{"formula": "NbSn2PtTe8", "sg": "P2/m, #10", "xc": "r2SCAN+D3(BJ)", "ρ [g cm⁻³]": 7.166, "mean nearest-neighbour (NN) spacing [Å]": 2.776, "unit-cell parameter a [Å]": 6.115, "lattice constant b [Å]": 8.079, "c [Å]": 7.253, "interaxial angle β in the conventional cell [deg]": 90.40}